Calculated properties

low-density amorphous InGaZnO4 (5.53 g/cm³), O atom (bonded to 1 In, 1 Ga and 1 Zn; 2.13 Å from the defect) at interstitial H (charge +1; as a hydroxyl; nearest metals Ga at 2.4 Å, Ga at 2.6 Å, Zn at 2.6 Å, Zn at 2.9 Å and Ga at 3.0 Å) by r2SCAN (remark: not checked against measurements; a learned potential made the glass; without the cell's charged background, about 0.2 eV higher per unit of positive charge; with the core hole its sign may differ) => initial-state O 1s core-level shift (CLS) from the mean O binding energy in the defect-free film 0.24 eV, O 1s BE shift (initial state only, same atom, defective minus pristine) 0.26 eV